Q: What does r²SCAN give for TaW3Mo4 in Immm?
A: The 5d orbital population per Ta atom (occupied states) is 3.9, the centroid of the occupied Ta 5d PDOS (E_F = 0) is -2.64 eV, the 5d orbital population per W atom (occupied states) is 4.9, the centroid of the occupied W 5d PDOS (E_F = 0) is -2.93 eV, the 4d orbital population per Mo atom (occupied states) is 5.2 and the centroid of the occupied Mo 4d PDOS (E_F = 0) is -2.86 eV.

Q: What does r²SCAN+rVV10 give for La3SbAsO in P21/m?
A: The 2p orbital population per O atom (occupied states) is 4.7 and the centroid of the occupied O 2p PDOS (E_F = 0) is -5.05 eV.

Task: estimate the r²SCAN result for La₅Pd₂Pt₅ in C2/m, no. 12.
Answer: 5d orbital population per Pt atom (occupied states) 9.0 and centroid of the occupied Pt 5d PDOS (E_F = 0) -3.26 eV

Q: What does r²SCAN+rVV10 give for C₉H₈N₁₂O₈ in P1̄, no. 2?
A: The 2p orbital population per C atom (occupied states) is 2.4, the centroid of the occupied C 2p PDOS (E_VBM = 0) is -5.32 eV, the 1s orbital population per H atom (occupied states) is 0.6, the centroid of the occupied H 1s PDOS (E_VBM = 0) is -7.12 eV, the 2p orbital population per O atom (occupied states) is 4.3 and the centroid of the occupied O 2p PDOS (E_VBM = 0) is -3.52 eV.

Task: estimate the r²SCAN result for YNbGa in P4/nmm, no. 129.
Answer: 4p orbital population per Ga atom (occupied states) 2.5 and centroid of the occupied Ga 4p PDOS (E_F = 0) -1.75 eV

Q: What does r²SCAN give for HfZr2CoRh2Al3 in Amm2?
A: The 5d orbital population per Hf atom (occupied states) is 2.9, the centroid of the occupied Hf 5d PDOS (E_F = 0) is -2.63 eV, the 4d orbital population per Zr atom (occupied states) is 3.0, the centroid of the occupied Zr 4d PDOS (E_F = 0) is -2.46 eV, the 3d orbital population per Co atom (occupied states) is 8.0 and the centroid of the occupied Co 3d PDOS (E_F = 0) is -1.70 eV.

Task: estimate the r²SCAN+rVV10 result for Cs₂LiPa₂Se₆ in C2/m, no. 12.
Answer: 5p orbital population per Cs atom (occupied states) 6.0, centroid of the occupied Cs 5p PDOS (E_VBM = 0) -9.48 eV, 6d orbital population per Pa atom (occupied states) 2.6, 5f orbital population per Pa atom (occupied states) 1.7, centroid of the occupied Pa 5f PDOS (E_VBM = 0) -1.75 eV and 4p orbital population per Se atom (occupied states) 4.6

Q: What does r²SCAN give for Nb₃Be₃Ga₂ in Cmcm, no. 63?
A: The 4d orbital population per Nb atom (occupied states) is 4.2, the centroid of the occupied Nb 4d PDOS (E_F = 0) is -1.93 eV, the 4s orbital population per Ga atom (occupied states) is 0.8, the centroid of the occupied Ga 4s PDOS (E_F = 0) is -7.41 eV, the 4p orbital population per Ga atom (occupied states) is 2.1 and the centroid of the occupied Ga 4p PDOS (E_F = 0) is -3.28 eV.

Task: estimate the r²SCAN result for V₂CP MAX phase.
Answer: 3d orbital population per V atom (occupied states) 3.9, centroid of the occupied V 3d PDOS (E_F = 0) -3.23 eV, 2p orbital population per C atom (occupied states) 3.3, centroid of the occupied C 2p PDOS (E_F = 0) -4.71 eV, 3p orbital population per P atom (occupied states) 3.6 and centroid of the occupied P 3p PDOS (E_F = 0) -4.53 eV

Q: What does r²SCAN give for Mg₅InAl₂ in I4/mcm, no. 140?
A: The 5s orbital population per In atom (occupied states) is 1.7, the centroid of the occupied In 5s PDOS (E_F = 0) is -5.74 eV, the 5p orbital population per In atom (occupied states) is 3.5, the centroid of the occupied In 5p PDOS (E_F = 0) is -2.38 eV, the 3p orbital population per Al atom (occupied states) is 3.2 and the centroid of the occupied Al 3p PDOS (E_F = 0) is -2.67 eV.

Task: estimate the r²SCAN+rVV10 result for Sn6As2TeS3 in C2/m.
Answer: 5s orbital population per Sn atom (occupied states) 1.7, centroid of the occupied Sn 5s PDOS (E_F = 0) -6.29 eV, 5p orbital population per Sn atom (occupied states) 1.9, 4s orbital population per As atom (occupied states) 1.7, centroid of the occupied As 4s PDOS (E_F = 0) -10.81 eV and 4p orbital population per As atom (occupied states) 3.6

Q: What does r²SCAN+rVV10 give for La₁₀Bi₃Te₃ in P6̄2m, no. 189?
A: The 6p orbital population per Bi atom (occupied states) is 3.5, the centroid of the occupied Bi 6p PDOS (E_F = 0) is -2.48 eV, the 5s orbital population per Te atom (occupied states) is 1.6, the centroid of the occupied Te 5s PDOS (E_F = 0) is -12.10 eV, the 5p orbital population per Te atom (occupied states) is 4.2 and the centroid of the occupied Te 5p PDOS (E_F = 0) is -4.00 eV.

Q: What does r²SCAN give for TlAlF₄ (thallium tetrafluoroaluminate) in P4/mmm, no. 123?
A: The 6s orbital population per Tl atom (occupied states) is 1.8, the centroid of the occupied Tl 6s PDOS (E_VBM = 0) is -1.80 eV, the 6p orbital population per Tl atom (occupied states) is 0.4, the centroid of the occupied Tl 6p PDOS (E_VBM = 0) is -3.19 eV, the 3p orbital population per Al atom (occupied states) is 0.5 and the centroid of the occupied Al 3p PDOS (E_VBM = 0) is -4.76 eV.

Q: What does r²SCAN give for Y₅Pd₄Ag in P4/mmm, no. 123?
A: The 4d orbital population per Y atom (occupied states) is 2.0, the centroid of the occupied Y 4d PDOS (E_F = 0) is -2.32 eV, the 4d orbital population per Pd atom (occupied states) is 9.3, the centroid of the occupied Pd 4d PDOS (E_F = 0) is -3.42 eV, the 4d orbital population per Ag atom (occupied states) is 9.7 and the centroid of the occupied Ag 4d PDOS (E_F = 0) is -5.38 eV.

Q: What does r²SCAN+rVV10 give for La₃NTe₃ in P2₁/c, no. 14?
A: The 5s orbital population per Te atom (occupied states) is 1.7, the centroid of the occupied Te 5s PDOS (E_VBM = 0) is -10.10 eV, the 5p orbital population per Te atom (occupied states) is 4.6 and the centroid of the occupied Te 5p PDOS (E_VBM = 0) is -1.70 eV.

Q: What does r²SCAN give for PdU2S4 in Fdd2?
A: The 4d orbital population per Pd atom (occupied states) is 9.1, the centroid of the occupied Pd 4d PDOS (E_VBM = 0) is -2.62 eV, the 6d orbital population per U atom (occupied states) is 2.4, the 5f orbital population per U atom (occupied states) is 2.9, the centroid of the occupied U 5f PDOS (E_VBM = 0) is -1.07 eV and the 3p orbital population per S atom (occupied states) is 4.4.

Task: estimate the r²SCAN result for SrPtAl in Pnma, no. 62.
Answer: 5d orbital population per Pt atom (occupied states) 9.3, centroid of the occupied Pt 5d PDOS (E_F = 0) -3.46 eV, 3p orbital population per Al atom (occupied states) 2.3 and centroid of the occupied Al 3p PDOS (E_F = 0) -2.88 eV

Q: What does r²SCAN give for IrCuGa in P6̄m2, no. 187?
A: The 5d orbital population per Ir atom (occupied states) is 8.2, the centroid of the occupied Ir 5d PDOS (E_F = 0) is -2.77 eV, the 3d orbital population per Cu atom (occupied states) is 9.7, the centroid of the occupied Cu 3d PDOS (E_F = 0) is -3.26 eV, the 4s orbital population per Ga atom (occupied states) is 1.1 and the centroid of the occupied Ga 4s PDOS (E_F = 0) is -7.92 eV.

Q: What does r²SCAN+rVV10 give for BaMg5Bi4 in P-3m1?
A: The 5p orbital population per Ba atom (occupied states) is 6.0, the centroid of the occupied Ba 5p PDOS (E_VBM = 0) is -13.84 eV, the 6s orbital population per Bi atom (occupied states) is 1.9, the centroid of the occupied Bi 6s PDOS (E_VBM = 0) is -10.60 eV, the 6p orbital population per Bi atom (occupied states) is 4.9 and the centroid of the occupied Bi 6p PDOS (E_VBM = 0) is -2.07 eV.

Task: estimate the r²SCAN result for Y₂Ni₅C₃ in P4/mbm, no. 127.
Answer: 4d orbital population per Y atom (occupied states) 2.0, centroid of the occupied Y 4d PDOS (E_F = 0) -2.86 eV, 3d orbital population per Ni atom (occupied states) 8.7, centroid of the occupied Ni 3d PDOS (E_F = 0) -2.21 eV, 2p orbital population per C atom (occupied states) 3.5 and centroid of the occupied C 2p PDOS (E_F = 0) -5.46 eV

Q: What does r²SCAN give for In₂SnTeO₈ in Cmmm, no. 65?
A: The 2p orbital population per O atom (occupied states) is 5.0 and the centroid of the occupied O 2p PDOS (E_VBM = 0) is -2.39 eV.

Q: What does r²SCAN+rVV10 give for Ba₂OS in R3̄m, no. 166?
A: The 5p orbital population per Ba atom (occupied states) is 6.0, the centroid of the occupied Ba 5p PDOS (E_VBM = 0) is -11.40 eV, the 2p orbital population per O atom (occupied states) is 5.4, the centroid of the occupied O 2p PDOS (E_VBM = 0) is -0.88 eV, the 3p orbital population per S atom (occupied states) is 5.5 and the centroid of the occupied S 3p PDOS (E_VBM = 0) is -0.81 eV.

Task: estimate the r²SCAN+U+rVV10 result for Fe₂Cl₃F in C2/m, no. 12.
Answer: 3d orbital population per Fe atom (occupied states) 6.2, centroid of the occupied Fe 3d PDOS (E_VBM = 0) -3.54 eV, 3p orbital population per Cl atom (occupied states) 5.6, centroid of the occupied Cl 3p PDOS (E_VBM = 0) -2.95 eV, 2p orbital population per F atom (occupied states) 5.7 and centroid of the occupied F 2p PDOS (E_VBM = 0) -5.14 eV

Q: What does r²SCAN give for CaIn in Pm3̄m, no. 221?
A: The 5s orbital population per In atom (occupied states) is 1.6, the centroid of the occupied In 5s PDOS (E_F = 0) is -5.30 eV, the 5p orbital population per In atom (occupied states) is 2.7 and the centroid of the occupied In 5p PDOS (E_F = 0) is -1.57 eV.